compound & symmetry & system & method & remark & D(E) averaged from about 0.4 eV below to about 0.4 eV above E$_{F}$ [states/eV per atom] \\
\hline
Sc3Si & Pnma & neutral Sc vacancy (12-fold site), 32-atom cell & HSE & - & 0.806 \\
hexagonal HfNi$_{3}$Ge$_{2}$ & No. 194 & neutral Vac$_{Hf}$ center, calculated in a cell of 36 atoms & r²SCAN & - & 0.575 \\
monoclinic Ta$_{2}$V$_{2}$GaGe & No. 12 & - & BEEF-vdW & - & 0.725 \\
tetragonal VNi$_{6}$Si & No. 123 & - & HSE12s & doubtful: the average over energy may be far from the value at the Fermi level itself, and can even change the other way & 0.459 \\